DFT results

| Formula | Symmetry | System | Theory | Remark | Result |
|---|---|---|---|---|---|
| D019 WCo3 | P63/mmc, #194 | under biaxial strain of -0.8% in the (10-10) plane | r²SCAN | doubtful | energy difference ΔE with respect to the unstrained lattice 2.249 meV/atom; ⟨σ∥⟩ (tension positive) -3.742 GPa |
| Ba5SnS6 | C2/m | -3% biaxial strain in the (100) plane | HSE06 | doubtful: two programs disagree under PBEsol | energy difference ΔE with respect to the unstrained lattice 13.68 meV/atom |
| Cs4Pb4I3Cl9 | Pm | +3% biaxial strain in the (100) plane | PET-OMat-S (machine-learned potential) | - | energy difference ΔE with respect to the unstrained lattice 3.504 meV/atom; ⟨σ∥⟩ (tension positive) 0.425 GPa |
| Pt3HgIn2 | P4/mmm | +4.5% biaxial strain in the (001) plane | PBEsol | doubtful | energy difference ΔE with respect to the unstrained lattice 5.091 meV/atom |